First-principles data

[DFT-r2SCAN] Au (Fm-3m), freestanding 1.19-nm-thick (111)-oriented thin film, 5 atomic layers thick, top surface covered by an ordered nitrogen overlayer at 6.8 atoms nm⁻² (remark: not checked against measurements; the adsorbed layer is unstable against desorbing as molecules): energy of adsorption per nitrogen atom from 1/2 N2, negative when bound, neglecting zero-point vibrations = 2.74 eV
[PBEsol on rescaled r²SCAN geometries] Ru (P63/mmc), freestanding 0.68-nm-thick (11-20)-oriented thin film, 5 atomic layers thick, top surface covered by an ordered nitrogen overlayer at 5 atoms nm⁻² (remark: not checked against measurements): energy of adsorption per nitrogen atom from 1/2 N2, negative when bound, neglecting zero-point vibrations = -0.89 eV